First-principles data

Task: estimate the DFT-PBEsol result for strontium trisulfide (SrS3) (space group P-421m, #113).
Answer: c13 21.45 GPa, c33 80.96 GPa, c44 28.97 GPa, polycrystalline Poisson's ratio ν (Hill average) 0.234, longitudinal sound velocity vl (polycrystalline) 4.879 km s⁻¹ and polycrystalline transverse sound velocity 2.877 km s⁻¹